Simulation summary

crystal; functional; volumetric mass density [g/cm³]; energy above the convex hull of competing phases [meV atom⁻¹]; cohesive energy [eV/atom]; observed
wolframite-type MgWO4; r2SCAN meta-GGA; 6.89; -99; 6.16; density 6.89 g/cm³